We ran HSE06 on r2SCAN geometries on an O atom (bonded to 2 In and 1 Ga at 1.82 to 2.12 Å) in amorphous In-Ga mixed oxide with a molar In-to-Ga ratio of 2:1 (defect-free, melt-quenched sample 3) (remark: such values missed their lab check; a learned potential made the glass) and found that its C_Q(¹⁷O) is 6.12 MHz. When a Si vacancy defect adjacent to vanadium on the Si site in 4H-CSi (hk configuration on Si sites, total magnetic moment 2 μ_B for q = -1 and 1 μ_B for q = -2) is calculated with HSE06 (remark: the spin is unsure; such values missed their lab check), the full width at half maximum of the emission band at 0 K for electron capture at charge -1 is 0.33 eV and the spectral width of the emission at T = 0 K (h⁺ capture, initial q = -2) is 0.34 eV.